We ran derived from a search for surface states (r²SCAN) on ZnAl2SiN4 (space group Pc) and found that its bulk bandgap retention at the surface with a semilocal functional is 68 %. We ran derived from a search for surface states (r²SCAN+rVV10) on Nd3AsSe3 (space group R3c) (remark: may differ on a face or cut of like energy; 4f levels left out) and found that its bulk bandgap retention at the surface with a semilocal functional is 99 %. When MgZnBe2Te4 (space group P2_1) is calculated with derived from a search for surface states (r²SCAN+rVV10) (remark: may differ on a face or cut of like energy), the bulk bandgap retention at the surface with a semilocal functional is 100 %. We ran derived from a search for surface states (r²SCAN+rVV10) on Ag2MgSn2Cl8 (space group C2) (remark: may differ on a face or cut of like energy) and found that its bulk bandgap retention at the surface with a semilocal functional is 97 %. When CuBeAl2GeAs3S2 (space group C222) is calculated with derived from a search for surface states (r²SCAN), the bulk bandgap retention at the surface with a semilocal functional is 100 %. When GaAl3O6 (space group R-3) is calculated with derived from a search for surface states (r²SCAN), the bulk bandgap retention at the surface with a semilocal functional is 76 %. When Ga3PSe3 (space group C222_1) is calculated with derived from a search for surface states (r²SCAN+rVV10), the bulk bandgap retention at the surface with a semilocal functional is 99 %.